Simulation summary

Within LAK on r2SCAN geometries, heavily vanadium-doped SiGe (F-43m, 1.5×10²¹ dopant atoms/cm³ on 6.25% of the germanium sites) (ordered alloy, periodic array of neutral dopants, at the undoped r2SCAN lattice, no spin-orbit coupling) (remark: not checked against measurements) is found to have a mean energy of the majority-spin V d level in the valence band (above the valence band edge) of -0.64 eV, a bottom of the majority-spin V d level in the valence band (above the valence band edge) of -1.69 eV, a top of the majority-spin V d level in the valence band (above the valence band edge) of -0.17 eV, a filling of the majority-spin V d level in the valence band of 99 % and a share on V of the majority-spin V d level in the valence band of 54 %.
Within CCSD(T)//ωB97X-D3(BJ), the gas-phase dissociative ionization e⁻ + Si(OMe)2(OEt) → Si(OMe)2⁺ + OEt + 2 e⁻ (remark: not checked against measurements; a structure keeps a stray imaginary mode) is found to have a thermochemical threshold energy at 0 K of 11.43 eV.
the gas-phase oxidative addition NbHCp2 + SiH2Cl2 → NbH(SiH2Cl)Cp2Cl was studied in collision-limit rate theory on ωB97M-V//ωB97X-D3(BJ) (remark: this method missed its lab check on rates; no saddle was found, and the real rate may be far lower; needs a change of spin, so may be far slower; may be far slower at low pressure; an atom bridges the metal and another atom in the product), where its log10 of an upper bound on the rate constant in cm³ molecule⁻¹ s⁻¹ (100 °C, singlet path, high-pressure limit) equals -9.6, its log10 of an upper bound on the rate constant in cm³ molecule⁻¹ s⁻¹ (200 °C, singlet path, high-pressure limit) equals -9.5, its log10 of an upper bound on the rate constant in cm³ molecule⁻¹ s⁻¹ (300 °C, singlet path, high-pressure limit) equals -9.5 and its log10 of an upper bound on the rate constant in cm³ molecule⁻¹ s⁻¹ (400 °C, singlet path, high-pressure limit) equals -9.5.
The band of the O-H stretch of OH bonded to three La (one mode per cell) at the reacting site after the step O-H* + O-HfCl3* → (O)2HfCl2* + HCl (earlier: HfCl4 binds at O-H and loses Cl as HCl) on hydroxylated (0001) surface of hexagonal La2O3 with 10.0 OH groups per square nanometer (1.2 nm² cell) was studied in rev-vdW-DF2 (remark: one of several forms of this termination; the product may have lower forms), where its mean length of the stretching bonds equals 0.972 Å.
Within DFT (PBEsol), the band of the antisymmetric Si-N stretch of N bonded to Hf and two Si (one mode per cell) at the reacting site before the step N-HfCl(NH2)2* + NH3 → N-Hf(NH2)3* + HCl (earlier: HfCl4 binds at N-H and loses Cl as HCl, then NH3 replaces the grafted group's Cl with NH2, releasing HCl (twice)) on β-Si3N4(0001) (NH2: 6.0 nm⁻², NH: 6.0 nm⁻²) (1.5 nm² cell) (remark: such values missed their lab check in r2SCAN+rVV10) is found to have a harmonic wavenumber of 1066 cm-1.
A Zn atom (bonded to 4 O; 3.21 Å from the defect) at an O vacancy (charge 0; the missing O was bonded to 2 In and 1 Zn; nearest metals In at 1.9 Å, Zn at 2.3 Å, Zn at 2.6 Å, In at 2.7 Å and Zn at 3.2 Å) in amorphous In-Ga-Zn oxide (In:Ga:Zn = 2:1:2) was studied in HSE06 on r2SCAN geometries (remark: such values missed their lab check; a learned potential made the glass; it may ionize in a larger cell), where its quadrupole coupling C_Q of ⁶⁷Zn equals -25.9 MHz.
Within RPBE, a regular Si-N bond near the interface of nitrided SiO2 on the polar faces of 4H-SiC (0.3 Å into the amorphous SiO2 from interface 1, the Si face, (0001), of 4H-SiC against nitrided SiO2, total charge 0, reaction: among the atoms of Si-N + HCl, a step that breaks Si-C and Cl-H and forms Si-Cl, Si-C and N-H) (remark: one path at one site in one model; a more direct path may be much lower; more than one step, with one saddle converged; not checked against measurements) is found to have an energy of the transition state relative to the neutral site alone and HCl in the gas of 3.30 eV.
Within HSE06-D3(BJ)//r2SCAN+rVV10, the reaction O-Ta(NMe2)4* + H2S → O-Ta(NMe2)3(SH)* + HNMe2 (co-reactant's ligand exchange; following O-H* + Ta(NMe2)5 → O-Ta(NMe2)4* + HNMe2; the grafted Ta is bonded to one O of the surface) on α-cristobalite SiO2(101) with 4.9 single silanols per nm² (1.63 nm² cell) (remark: not checked against measurements) is found to have an adsorption energy before reaction (negative if bound) of -0.47 eV, a reaction energy (from the separated reactants to the separated products) of -0.60 eV, a reaction energy (from the separated reactants to the separated products, at the best site found) of -0.62 eV, a reaction energy (from the separated reactants to the adsorbed products, before desorption) of -1.31 eV and a desorption energy of the gaseous product of 0.71 eV.